When Ni₃Mo₈N₁₂ in C2/m is calculated with r2SCAN, the largest atom-resolved magnetic moment is 0.62 Bohr magnetons, the μ0M is 0.00 T, the absolute DOS spin polarization at EF is 0.00 % and the E(lowest non-FM order) − E(FM) is -18 meV per magnetic atom.
When CaNiMn₄N₄ in P2₁/m is calculated with r2SCAN (remark: the magnetic order is undecided), the largest atom-resolved magnetic moment is 3.34 Bohr magnetons, the μ0M is 0.06 T and the absolute DOS spin polarization at EF is 15 %.
We ran r2SCAN on Mn₂IrGa in I-4m2 and found that its largest atom-resolved magnetic moment is 3.67 Bohr magnetons, its μ0M is 0.01 T, its absolute DOS spin polarization at EF is 61 % and its E(lowest non-FM order) − E(FM) is -178 meV per magnetic atom.
We ran r²SCAN+rVV10 on CrFe₃As₃ in P2₁/m and found that its largest atom-resolved magnetic moment is 3.14 Bohr magnetons, its μ0M is 0.00 T, its absolute DOS spin polarization at EF is 0.00 % and its E(lowest non-FM order) − E(FM) is -32 meV per magnetic atom.
We ran r²SCAN+U on Ba₂Ti₅O₉ in Pmm2 and found that its largest atom-resolved magnetic moment is 0.68 Bohr magnetons, its μ0M is 0.00 T and its E(lowest non-FM order) − E(FM) is -50 meV per magnetic atom.
We ran r2SCAN on Fe₃GaIr₂O₉ in P6₃/mcm (remark: the magnetic order is undecided) and found that its largest atom-resolved magnetic moment is 3.62 Bohr magnetons, its μ0M is 0.36 T and its E(lowest non-FM order) − E(FM) is -309 meV per magnetic atom.
When Bi₂Fe₂O₅ in Ima2 is calculated with r²SCAN+U+rVV10, the largest atom-resolved magnetic moment is 3.37 Bohr magnetons, the μ0M is 0.00 T and the E(lowest non-FM order) − E(FM) is -38.2 meV per magnetic atom.
When Ba₂NiSbO₆ in R-3m is calculated with r2SCAN, the largest atom-resolved magnetic moment is 1.67 Bohr magnetons, the μ0M is 0.00 T and the E(lowest non-FM order) − E(FM) is -15 meV per magnetic atom.
When Ni₂Ge₃O₆(CO₃)₂ in C2/m is calculated with HSE06, the largest atom-resolved magnetic moment is 1.70 Bohr magnetons, the μ0M is 0.00 T and the E(lowest non-FM order) − E(FM) is -12 meV per magnetic atom.
We ran r2SCAN on HfFeCu₂ in P-4m2 (remark: the magnetic order is undecided) and found that its largest atom-resolved magnetic moment is 2.41 Bohr magnetons, its μ0M is 0.36 T, its absolute DOS spin polarization at EF is 0.00 % and its E(lowest non-FM order) − E(FM) is 0.0 meV per magnetic atom.
When Co₂Zn₃ in P4₁32 is calculated with r2SCAN, the largest atom-resolved magnetic moment is 1.68 Bohr magnetons, the μ0M is 0.59 T, the absolute DOS spin polarization at EF is 30 % and the E(lowest non-FM order) − E(FM) is 70 meV per magnetic atom.
We ran r²SCAN+rVV10 on YBiCo₂Se₅ in Pm and found that its largest atom-resolved magnetic moment is 2.27 Bohr magnetons, its μ0M is 0.00 T and its E(lowest non-FM order) − E(FM) is -172 meV per magnetic atom.
We ran r2SCAN on Tl5Gd3O12 in R-3 (remark: the magnetic order is undecided) and found that its largest atom-resolved magnetic moment is 6.85 Bohr magnetons, its μ0M is 0.00 T and its E(lowest non-FM order) − E(FM) is -2 meV per magnetic atom.
When MnFeBO₄ in Pnma is calculated with r²SCAN+U, the largest atom-resolved magnetic moment is 4.15 Bohr magnetons, the μ0M is 0.00 T and the E(lowest non-FM order) − E(FM) is -88 meV per magnetic atom.
We ran r2SCAN on Ba5TbTe3 in P-1 (remark: 4f moments left out) and found that its largest atom-resolved magnetic moment is 0.23 Bohr magnetons, its μ0M is 0.01 T and its absolute DOS spin polarization at EF is 15 %.
When RhVOF₄ in P-1 is calculated with r²SCAN+U (remark: the magnetic order is undecided), the largest atom-resolved magnetic moment is 1.54 Bohr magnetons, the μ0M is 0.27 T and the E(lowest non-FM order) − E(FM) is 0.0 meV per magnetic atom.
We ran r2SCAN on MnScO₃ in Cc and found that its largest atom-resolved magnetic moment is 3.24 Bohr magnetons, its μ0M is 0.00 T and its E(lowest non-FM order) − E(FM) is -2 meV per magnetic atom. Experiment gives MnScO3 (hexagonal, P63cm) an ordered moment of 4 μB (for Mn, 4.2 K, approximate).
When Ni₃SiO₅ in P2₁/m is calculated with r²SCAN+U, the largest atom-resolved magnetic moment is 1.72 Bohr magnetons, the μ0M is 0.00 T and the E(lowest non-FM order) − E(FM) is -56 meV per magnetic atom.
We ran r2SCAN on Fe₂Rh₃Si in P-3m1 and found that its largest atom-resolved magnetic moment is 3.31 Bohr magnetons, its μ0M is 0.00 T, its absolute DOS spin polarization at EF is 0.00 % and its E(lowest non-FM order) − E(FM) is -70 meV per magnetic atom.
We ran HSE06 on Mg₅Fe₂O₈ in P-3m1 and found that its largest atom-resolved magnetic moment is 3.66 Bohr magnetons, its μ0M is 0.00 T and its E(lowest non-FM order) − E(FM) is -221 meV per magnetic atom.
When La₉Cr₂Ti₄N₁₈ in C2/m is calculated with r2SCAN (remark: the magnetic order is undecided), the largest atom-resolved magnetic moment is 0.26 Bohr magnetons, the μ0M is 0.02 T and the absolute DOS spin polarization at EF is 76 %.
We ran r2SCAN on NdMn2SnSi in I4mm (remark: 4f moments left out) and found that its largest atom-resolved magnetic moment is 3.67 Bohr magnetons, its μ0M is 0.00 T, its absolute DOS spin polarization at EF is 0.00 % and its E(lowest non-FM order) − E(FM) is -33 meV per magnetic atom.
We ran r2SCAN on Zr₂Fe₂Sn in P4/mbm and found that its largest atom-resolved magnetic moment is 2.30 Bohr magnetons, its μ0M is 0.47 T, its absolute DOS spin polarization at EF is 1 % and its E(lowest non-FM order) − E(FM) is 13 meV per magnetic atom.
When MnGaAlS₄ in P3m1 is calculated with r²SCAN+rVV10, the largest atom-resolved magnetic moment is 4.28 Bohr magnetons, the μ0M is 0.00 T and the E(lowest non-FM order) − E(FM) is -17 meV per magnetic atom.